First-principles data

PbBiO2Br (P4/mmm) was studied in r²SCAN, where its mass density equals 8.47 g/cm3, its formation energy with respect to competing phases equals 18 meV/atom and its E<sub>coh</sub> per atom equals 3.75 eV atom⁻¹.

Ba2Nb5O5N4 (P4/mmm) was studied in r²SCAN, where its mass density equals 6.67 g/cm3, its E<sub>coh</sub> per atom equals 6.35 eV atom⁻¹ and its N(E<sub>F</sub>) equals 0.254 per eV per atom.

YPd2In (Fm-3m) was studied in r²SCAN, where its mass density equals 8.99 g/cm3, its formation energy with respect to competing phases equals 10 meV/atom, its E<sub>coh</sub> per atom equals 4.55 eV atom⁻¹ and its N(E<sub>F</sub>) equals 0.48 per eV per atom.

Li2Zn2GeTe5 (C2) was studied in r²SCAN, where its mass density equals 4.79 g/cm3, its formation energy with respect to competing phases equals 16 meV/atom and its E<sub>coh</sub> per atom equals 2.72 eV atom⁻¹.

KPdH2 (P4/mmm) was studied in r²SCAN, where its mass density equals 4.34 g/cm3, its formation energy with respect to competing phases equals 39 meV/atom, its E<sub>coh</sub> per atom equals 2.68 eV atom⁻¹ and its N(E<sub>F</sub>) equals 0.11 per eV per atom.

Zn<sub>2</sub>LiRbTe<sub>3</sub> (#40) was studied in r²SCAN, where its mass density equals 4.48 g/cm3, its formation energy with respect to competing phases equals 90 meV/atom and its E<sub>coh</sub> per atom equals 2.53 eV atom⁻¹.

RbGe<sub>3</sub>TaO<sub>9</sub> (#188) was studied in r2SCAN+rVV10, where its mass density equals 4.79 g/cm3, its formation energy with respect to competing phases equals 33 meV/atom and its E<sub>coh</sub> per atom equals 5.60 eV atom⁻¹.

Ag2ZrBr6 (P-31m) was studied in r2SCAN+rVV10, where its mass density equals 5.24 g/cm3 and its E<sub>coh</sub> per atom equals 3.41 eV atom⁻¹.

Within r²SCAN, Be<sub>2</sub>Mg<sub>2</sub>P<sub>2</sub>S (#166) is found to have a mass density of 2.50 g/cm3, a formation energy with respect to competing phases of 3 meV/atom and an E<sub>coh</sub> per atom of 3.85 eV atom⁻¹.

CsSb5Te8 (C2/m) was studied in r2SCAN+rVV10, where its mass density equals 5.81 g/cm3, its formation energy with respect to competing phases equals 20 meV/atom and its E<sub>coh</sub> per atom equals 2.74 eV atom⁻¹.

In<sub>2</sub>CdRh<sub>3</sub> (#164) was studied in r²SCAN, where its mass density equals 11.03 g/cm3, its formation energy with respect to competing phases equals -3 meV/atom, its E<sub>coh</sub> per atom equals 4.15 eV atom⁻¹ and its N(E<sub>F</sub>) equals 0.20 per eV per atom.

NaSbBr<sub>3</sub>F (#2) was studied in r²SCAN, where its mass density equals 3.98 g/cm3, its formation energy with respect to competing phases equals 29 meV/atom and its E<sub>coh</sub> per atom equals 2.85 eV atom⁻¹.

Hg<sub>3</sub>SO<sub>4</sub> (#8) was studied in r2SCAN+rVV10, where its mass density equals 8.27 g/cm3, its formation energy with respect to competing phases equals 14 meV/atom and its E<sub>coh</sub> per atom equals 3.02 eV atom⁻¹.

Within r²SCAN, YCaS<sub>2</sub> (#166) is found to have a mass density of 3.67 g/cm3, a formation energy with respect to competing phases of 18 meV/atom, an E<sub>coh</sub> per atom of 5.37 eV atom⁻¹ and a N(E<sub>F</sub>) of 0.33 per eV per atom.

Nb<sub>2</sub>Sc<sub>2</sub>C<sub>3</sub> (#166) was studied in r2SCAN+rVV10, where its mass density equals 5.49 g/cm3, its formation energy with respect to competing phases equals 27 meV/atom, its E<sub>coh</sub> per atom equals 7.18 eV atom⁻¹ and its N(E<sub>F</sub>) equals 0.22 per eV per atom.

BiTlS<sub>2</sub> (#166) was studied in r²SCAN, where its mass density equals 7.25 g/cm3.

Within r2SCAN+rVV10, MoTaTe<sub>4</sub> (#6) is found to have a mass density of 8.34 g/cm3, a formation energy with respect to competing phases of 22 meV/atom, an E<sub>coh</sub> per atom of 4.40 eV atom⁻¹ and a N(E<sub>F</sub>) of 0.50 per eV per atom.

LaSiH (Cmcm) was studied in r2SCAN+rVV10, where its mass density equals 5.20 g/cm3, its formation energy with respect to competing phases equals -83 meV/atom, its E<sub>coh</sub> per atom equals 4.63 eV atom⁻¹ and its N(E<sub>F</sub>) equals 0.16 per eV per atom.

AlMgCe<sub>3</sub>S<sub>7</sub> (#173) was studied in r²SCAN, where its mass density equals 4.25 g/cm3, its formation energy with respect to competing phases equals -8 meV/atom and its E<sub>coh</sub> per atom equals 5.24 eV atom⁻¹.

GaSrSbSe<sub>4</sub> (#40) was studied in r2SCAN+rVV10, where its mass density equals 5.00 g/cm3, its formation energy with respect to competing phases equals 69 meV/atom and its E<sub>coh</sub> per atom equals 3.65 eV atom⁻¹.

Ni<sub>2</sub>La (#139) was studied in PBE, where its mass density equals 7.54 g/cm3, its formation energy with respect to competing phases equals 60 meV/atom, its E<sub>coh</sub> per atom equals 4.86 eV atom⁻¹ and its N(E<sub>F</sub>) equals 0.60 per eV per atom.

Within r²SCAN, Co<sub>2</sub>TiThGe<sub>4</sub> (#71) is found to have a mass density of 8.69 g/cm3, an E<sub>coh</sub> per atom of 4.97 eV atom⁻¹ and a N(E<sub>F</sub>) of 0.479 per eV per atom.

Er<sub>2</sub>BaSi<sub>3</sub>O<sub>10</sub> (#11) was studied in r²SCAN, where its mass density equals 5.57 g/cm3 and its formation energy with respect to competing phases equals -9 meV/atom.

LiSr2CuH6 (I4/m) (no spin) was studied in r2SCAN+rVV10, where its mass density equals 3.91 g/cm3 and its E<sub>coh</sub> per atom equals 2.87 eV atom⁻¹.